Simulation summary

Q: What does PBEsol give for Hf4CoNi3Si4 (Pm)?
A: The average volume per atom is 14.2 Å3/atom.

Q: What does MACE-MPA-0 (machine-learned potential) give for Au7AgCuSn3 (Imm2)?
A: The average volume per atom is 19.1 Å3/atom.

Q: What does r²SCAN give for Sc4RhCo2Hg (R-3m) (+1.2% biaxial strain in the (0001) plane) (remark: doubtful)?
A: The average volume per atom is 17.9 Å3/atom.

Q: What does HSE06 give for rhombohedral Ca1 F6 Li2 Mg1 (No. 146)?
A: The average volume per atom is 11.3 Å3/atom.

Task: estimate the r²SCAN result for rhombohedral Ga1 S2 V1 (No. 166).
Answer: average volume per atom 17.9 Å3/atom

Q: What does rSCAN give for cubic Al1 F6 La1 (No. 225) (+1% uniaxial strain along [110])?
A: The average volume per atom is 17.6 Å3/atom.

Task: estimate the vdW-DF3-opt2 result for RbMgInTe2 (Cmme).
Answer: average volume per atom 40.0 Å3/atom

Q: What does MACE-MPA-0 (machine-learned potential) give for trigonal Cr1 Mo2 N4 Ti1 (No. 164)?
A: The average volume per atom is 9.6 Å3/atom.